bare β-Mo2N(001), recoil ejection of N from the surface, 8.748 eV N recoil perpendicular to and away from the surface, outermost site, 5 N–Mo surface bonds, cell area 1.44 nm², 0 K, one run | r²SCAN molecular dynamics | max. N restoring force 4.99 eV/Å | vertical distance risen by N at the point of strongest force 1.42 angstrom | exit angle relative to the surface normal as the nitrogen breaks free 0 ° | lateral translational energy of N upon detachment from the surface 0.00 eV | kinetic energy of the substrate when N clears the surface 0.21 eV | maximum displacement magnitude among slab atoms when the N recoil has just cleared the surface 0.16 angstrom